Computed values

| formula | system | functional | remark | result |
|---|---|---|---|---|
| elementary step Ta(N(CH₃)₂)_ad → Ta_ad + N(CH₃)₂_ad on silicon-terminated TaSi₂(101̄2) | - | harmonic transition-state theory on rev-vdW-DF2 | this method missed its lab check on barriers; the surface itself rearranges | log10 k_f(200 °C) in s⁻¹ -1.5; log10 k_f(300 °C) in s⁻¹ 0.8; log10 k_f(400 °C) in s⁻¹ 2.4; log10 of the backward rate constant in site⁻¹ s⁻¹ at 300 °C and unit coverages 8.5 |
| the reaction (EtCp)* → cyclo[C(CHCH3)CHCHCHCH]* + H* on Co(0001) | - | harmonic transition-state theory on rev-vdW-DF2 | this method missed its lab check on barriers | log10 k_f(200 °C) in s⁻¹ 9.5; log10 k_f(300 °C) in s⁻¹ 10.0; log10 k_f(400 °C) in s⁻¹ 10.5; log10 of the backward rate constant in site⁻¹ s⁻¹ at 300 °C and unit coverages 7.8 |
| HCOO(ads) → HCO(ads) + O(ads) on the Ir(211) surface | - | harmonic transition-state theory on RPBE//rev-vdW-DF2 | - | log10 k_f(200 °C) in s⁻¹ -3.8; log10 k_f(300 °C) in s⁻¹ -1.0; log10 k_f(400 °C) in s⁻¹ 0.9; log10 of the backward rate constant in site⁻¹ s⁻¹ at 300 °C and unit coverages -0.9 |
| SiN* → N* + Si* on Ru(101̄5) | - | harmonic transition-state theory on optB88-vdW//rev-vdW-DF2 | the same calculation in rev-vdW-DF2 missed its lab check on barriers | log10 k_f(200 °C) in s⁻¹ 4.9; log10 k_f(300 °C) in s⁻¹ 6.3; log10 k_f(400 °C) in s⁻¹ 7.3; log10 of the backward rate constant in site⁻¹ s⁻¹ at 300 °C and unit coverages 0.8 |
| dissociation of adsorbed cyclo[CH(SiI)CHCHCHCH] into adsorbed Cp and adsorbed SiI on Si-terminated C54-TiSi₂(111) | - | harmonic transition-state theory on RPBE//rev-vdW-DF2 | - | log10 k_f(200 °C) in s⁻¹ 6.5; log10 k_f(300 °C) in s⁻¹ 7.6; log10 k_f(400 °C) in s⁻¹ 8.3 |
| surface dissociation step SiHCl* + * → SiH* + Cl* on Co/Si-terminated CoSi(100) | - | harmonic transition-state theory on optB88-vdW//rev-vdW-DF2 | the same calculation in rev-vdW-DF2 missed its lab check on barriers | log10 k_f(200 °C) in s⁻¹ 10.9; log10 k_f(300 °C) in s⁻¹ 11.2; log10 k_f(400 °C) in s⁻¹ 11.4; log10 of the backward rate constant in site⁻¹ s⁻¹ at 300 °C and unit coverages 11.8 |
| Al(CH₃CH(CH₂)CH₃)Br₂* → AlBr₂* + CH₃CH(CH₂)CH₃* on Al₃Sc(111) (mixed Al/Sc termination) | - | harmonic transition-state theory on optB88-vdW//rev-vdW-DF2 | the same calculation in rev-vdW-DF2 missed its lab check on barriers | log10 k_f(200 °C) in s⁻¹ 0.8; log10 k_f(300 °C) in s⁻¹ 2.7; log10 k_f(400 °C) in s⁻¹ 4.1; log10 of the backward rate constant in site⁻¹ s⁻¹ at 300 °C and unit coverages 6.8; base-10 logarithm of the reactive sticking coefficient at 300 °C 0.0 |
| reaction SiHBr2* → SiHBr* + Br* on Si-terminated ZrSi2(021) (axes c < a < b) | - | harmonic transition-state theory on RPBE//rev-vdW-DF2 | - | log10 k_f(200 °C) in s⁻¹ 6.6; log10 k_f(300 °C) in s⁻¹ 7.7; log10 k_f(400 °C) in s⁻¹ 8.5; log10 of the backward rate constant in site⁻¹ s⁻¹ at 300 °C and unit coverages 1.5 |
| C₂H₂ + O → CHC + OH reaction with all species adsorbed on Mo(321) | - | harmonic transition-state theory on rev-vdW-DF2 | this method missed its lab check on barriers | log10 of the forward rate coefficient in s⁻¹ per surface site at 200 °C, for unit coverages of the reactants -0.6; log10 of the forward rate coefficient in s⁻¹ per surface site at 300 °C, for unit coverages of the reactants 1.7; log10 of the forward rate coefficient in s⁻¹ per surface site at 400 °C, for unit coverages of the reactants 3.4; log10 of the backward rate constant in site⁻¹ s⁻¹ at 300 °C and unit coverages 5.2 |
| elementary step Ru(C₂H₅)Cl₃* + * → Ru(C₂H₄)Cl₃* + H* on RuAl(100) with Al termination | - | harmonic transition-state theory on optB88-vdW//rev-vdW-DF2 | the same calculation in rev-vdW-DF2 missed its lab check on barriers | log10 k_f(200 °C) in s⁻¹ -1.9; log10 k_f(300 °C) in s⁻¹ 0.6; log10 k_f(400 °C) in s⁻¹ 2.5 |
| BHF(ads) → BF(ads) + H(ads) on the Pt(111) surface | - | harmonic transition-state theory on rev-vdW-DF2 | this method missed its lab check on barriers; the saddle is mainly another motion than the bond's breaking | log10 k_f(200 °C) in s⁻¹ 11.7; log10 k_f(300 °C) in s⁻¹ 11.8; log10 k_f(400 °C) in s⁻¹ 11.9; log10 of the backward rate constant in site⁻¹ s⁻¹ at 300 °C and unit coverages -0.3 |
| the reaction (CH3)3CN* → CH3C(CH2)(CH3)N* + H* on Mo/Si-terminated tetragonal MoSi2(110) | - | harmonic transition-state theory on r2SCAN+rVV10//rev-vdW-DF2 | the same calculation in rev-vdW-DF2 missed its lab check on barriers | log10 k_f(200 °C) in s⁻¹ 0.7; log10 k_f(300 °C) in s⁻¹ 2.7; log10 k_f(400 °C) in s⁻¹ 4.1; log10 of the backward rate constant in site⁻¹ s⁻¹ at 300 °C and unit coverages 7.1 |
| the reaction cyclo[CH2CH2CHCHCH]* → CpH* + H* on Si-terminated NbSi2(10-12) | - | harmonic transition-state theory on RPBE//rev-vdW-DF2 | the surface itself rearranges; the barrier may be far too high, as the path may not begin at the reactant's lowest pose | log10 k_f(200 °C) in s⁻¹ -1.2; log10 k_f(300 °C) in s⁻¹ 1.4; log10 k_f(400 °C) in s⁻¹ 3.2; log10 of the backward rate constant in site⁻¹ s⁻¹ at 300 °C and unit coverages 2.6 |
| the reaction cyclo[CH(SiH2)CHCHCHCH]* → (Cp)* + SiH2* on Ru/Si-terminated CsCl-type RuSi(110) | - | harmonic transition-state theory on RPBE//rev-vdW-DF2 | - | log10 k_f(200 °C) in s⁻¹ 6.8; log10 k_f(300 °C) in s⁻¹ 8.1; log10 k_f(400 °C) in s⁻¹ 9.1; log10 of the backward rate constant in site⁻¹ s⁻¹ at 300 °C and unit coverages 11.6 |
| the reaction chd* → cyclo[CH2CHCHCHCHCH]* + H* on Rh(211) | chd: 1,3-cyclohexadiene | harmonic transition-state theory on r2SCAN+rVV10//rev-vdW-DF2 | the same calculation in rev-vdW-DF2 missed its lab check on barriers; the slab's lower magnetic state isn't used | log10 k_f(200 °C) in s⁻¹ 9.8; log10 k_f(300 °C) in s⁻¹ 10.3; log10 k_f(400 °C) in s⁻¹ 10.6; log10 of the backward rate constant in site⁻¹ s⁻¹ at 300 °C and unit coverages 5.9; base-10 logarithm of the reactive sticking coefficient at 300 °C 0.0 |
| breakdown of Ti(NH₃)I₃ already adsorbed on N/Ti-terminated TiN(100) into TiI₃* and NH₃* | - | harmonic transition-state theory on RPBE//rev-vdW-DF2 | the saddle has no imaginary mode on a rigid slab | log10 k_f(200 °C) in s⁻¹ 8.5; log10 k_f(300 °C) in s⁻¹ 9.2; log10 k_f(400 °C) in s⁻¹ 9.7 |
| reaction cyclo[CH(SiCl)CHCHCHCH]* → cyclo[CH(Si)CHCHCHCH]* + Cl* on Si-terminated TiSi(210) (axes b < c < a) | - | harmonic transition-state theory on RPBE//rev-vdW-DF2 | - | log10 k_f(200 °C) in s⁻¹ 11.2; log10 k_f(300 °C) in s⁻¹ 11.5; log10 k_f(400 °C) in s⁻¹ 11.7; log10 of the backward rate constant in site⁻¹ s⁻¹ at 300 °C and unit coverages 11.9 |
| SiN(CH₃)₂* + H* → HN(CH₃)₂* + Si* on Mo₅Si₃ (110), Si-terminated surface | - | harmonic transition-state theory on optB88-vdW//rev-vdW-DF2 | the same calculation in rev-vdW-DF2 missed its lab check on barriers; the saddle is only one stage's, and another may be higher; DFT didn't follow the whole path | log10 of the forward rate coefficient in s⁻¹ per surface site at 200 °C, for unit coverages of the reactants -9.6; log10 of the forward rate coefficient in s⁻¹ per surface site at 300 °C, for unit coverages of the reactants -5.8; log10 of the forward rate coefficient in s⁻¹ per surface site at 400 °C, for unit coverages of the reactants -3.0; log10 of the backward rate constant in site⁻¹ s⁻¹ at 300 °C and unit coverages 3.8 |
| SiI* → I* + Si* on Cu(111) | - | harmonic transition-state theory on RPBE//rev-vdW-DF2 | the saddle is mainly another motion than the bond's breaking | log10 k_f(200 °C) in s⁻¹ 8.6; log10 k_f(300 °C) in s⁻¹ 9.3; log10 k_f(400 °C) in s⁻¹ 9.8; log10 of the backward rate constant in site⁻¹ s⁻¹ at 300 °C and unit coverages 9.9 |
| elementary step NiI* → Ni* + I* on Ni/Si-terminated NiSi(111) | - | harmonic transition-state theory on RPBE//rev-vdW-DF2 | - | log10 k_f(200 °C) in s⁻¹ 7.4; log10 k_f(300 °C) in s⁻¹ 8.2; log10 k_f(400 °C) in s⁻¹ 8.8; log10 of the backward rate constant in site⁻¹ s⁻¹ at 300 °C and unit coverages 9.0 |
| ligand dissociation step Al(CH₃CH(CH₂)CH₃)(CH₃)_ads → Al(CH₃)_ads + CH₃CH(CH₂)CH₃_ads on the Al-terminated Al₃Ti(110) slab | - | harmonic transition-state theory on r2SCAN+rVV10//rev-vdW-DF2 | the same calculation in rev-vdW-DF2 missed its lab check on barriers; no saddle, as the path falls straight to the products | log10 k_f(200 °C) in s⁻¹ 12.9; log10 k_f(300 °C) in s⁻¹ 12.8; log10 k_f(400 °C) in s⁻¹ 12.8; log10 of the backward rate constant in site⁻¹ s⁻¹ at 300 °C and unit coverages 12.2 |
| the reaction Al(CH3CH(CH2)CH3)(iPr-amd)* → Al(CH3CH(CH2)CH3)* + iPr-amd* on Al/Ni-terminated NiAl(110) | iPr-amd: N,N'-diisopropylacetamidinate | harmonic transition-state theory on optB88-vdW//rev-vdW-DF2 | the same calculation in rev-vdW-DF2 missed its lab check on barriers; the saddle has no imaginary mode on a rigid slab; DFT didn't follow the whole path | log10 k_f(200 °C) in s⁻¹ 3.5; log10 k_f(300 °C) in s⁻¹ 5.2; log10 k_f(400 °C) in s⁻¹ 6.4; log10 of the backward rate constant in site⁻¹ s⁻¹ at 300 °C and unit coverages 8.9 |
| H-loss step COH* → CO* + H* on the ScSi(010) slab (Sc/Si-terminated, bulk cell edges c < a < b) | - | harmonic transition-state theory on RPBE//rev-vdW-DF2 | the program warned about an electronic state | log10 k_f(200 °C) in s⁻¹ 9.2; log10 k_f(300 °C) in s⁻¹ 9.8; log10 k_f(400 °C) in s⁻¹ 10.2; log10 of the backward rate constant in site⁻¹ s⁻¹ at 300 °C and unit coverages -4.6 |
| the reaction Si2* → 2 Si* on Al-terminated γ-TiAl(110) | - | harmonic transition-state theory on RPBE//rev-vdW-DF2 | the saddle has no imaginary mode on a rigid slab | log10 k_f(200 °C) in s⁻¹ 7.8; log10 k_f(300 °C) in s⁻¹ 8.7; log10 k_f(400 °C) in s⁻¹ 9.4; log10 of the backward rate constant in site⁻¹ s⁻¹ at 300 °C and unit coverages 12.0 |